Simulation summary

We ran the study of a defect (r2SCAN+rVV10, against HSE06's band edges) on the F interstitial (Fᵢ) in bismuth(III) telluride (C2/m) and found that its defect formation energy at mid-gap under the most favorable growth conditions is 0.86 eV and its interstitial formation energy at mid-gap (elemental reference) is -2.54 eV.
We ran the study of a defect (r2SCAN+rVV10, against HSE06's band edges) on a P dopant on a S site (P_{S}) in ordered K₀.₅Na₀.₅S (P6₃/mmc) and found that its defect formation energy at mid-gap under the most favorable growth conditions is 3.37 eV.
When the Au interstitial (Auᵢ) in Ga₆O₁₄Sr₅ (P2₁/c) is calculated with the study of a defect (r2SCAN, against HSE06's band edges), the defect formation energy at mid-gap under the most favorable growth conditions is 2.68 eV and the E_f(Au_i) at E_F = E_VBM + E_g/2 with μ_Au at its elemental value is 2.68 eV.
When the H interstitial (Hᵢ) in magnesium phosphide (P3̄m1) is calculated with the study of a defect (r2SCAN, against HSE06's band edges), the defect formation energy at mid-gap under the most favorable growth conditions is 1.70 eV.
When the H interstitial (Hᵢ) in CF₂Ho₂ (P3̄m1) is calculated with the study of a defect (r2SCAN+rVV10, against HSE06's band edges), the defect formation energy at mid-gap under the most favorable growth conditions is 0.33 eV.
When the Be interstitial (Beᵢ) in Al₇BN₈ (Cm) is calculated with the study of a defect (r2SCAN, against HSE06's band edges), the defect formation energy at mid-gap under the most favorable growth conditions is 1.33 eV and the interstitial formation energy at mid-gap (elemental reference) is 1.09 eV.
We ran the study of a defect (r2SCAN, against HSE06's band edges, with one trapped carrier's self-interaction removed) on a Zn antisite on the In site (Zn_{In}) in stannite-type CuInS₄Zn₂ and found that its defect formation energy at mid-gap under the most favorable growth conditions is 0.15 eV.
We ran the study of a defect (r2SCAN, against HSE06's band edges) on an Al interstitial (Alᵢ) in calcium ferrite-type CaAl₂O₄ and found that its defect formation energy at mid-gap under the most favorable growth conditions is 4.16 eV and its interstitial formation energy at mid-gap (elemental reference) is 4.16 eV.
We ran the study of a defect (r2SCAN, against HSE06's band edges) on a Tl dopant on a Zr site (Tl_{Zr}) in o-zirconium(IV) nitride and found that its defect formation energy at mid-gap under the most favorable growth conditions is 4.64 eV.
When Bi on Se's site in TeSeO4 (Ima2) is calculated with the study of a defect (r2SCAN, against HSE06's band edges), the defect formation energy at mid-gap under the most favorable growth conditions is 0.84 eV.
We ran the study of a defect (r2SCAN, against HSE06's band edges) on the F interstitial (Fᵢ) in zinc metagermanate ilmenite and found that its defect formation energy at mid-gap under the most favorable growth conditions is 3.89 eV and its interstitial formation energy at mid-gap (elemental reference) is 1.16 eV.
When a Fe dopant on a Ga site (Fe_{Ga}) in wurtzite gallium(III) nitride (P6₃mc) is calculated with the study of a defect (r2SCAN, against HSE06's band edges), the defect formation energy at mid-gap under the most favorable growth conditions is 1.39 eV.
We ran the study of a defect (r2SCAN+rVV10, against HSE06's band edges) on a Sn dopant on an As site (Sn_{As}) in As₂SeTe₂ (R3̄m) and found that its defect formation energy at mid-gap under the most favorable growth conditions is 0.42 eV.
When Co on Si's site in 8H-SiC (P63mc) is calculated with the study of a defect (r2SCAN, against HSE06's band edges), the defect formation energy at mid-gap under the most favorable growth conditions is 3.75 eV.
We ran the study of a defect (r2SCAN, against HSE06's band edges) on the Na interstitial (Naᵢ) in rock-salt cadmium(II) oxide and found that its defect formation energy at mid-gap under the most favorable growth conditions is 1.96 eV and its interstitial formation energy at mid-gap (elemental reference) is 1.09 eV.
We ran the study of a defect (r2SCAN, against HSE06's band edges) on Zn on Al's site in Ga3AlP4 (P-43m) and found that its defect formation energy at mid-gap under the most favorable growth conditions is -0.04 eV.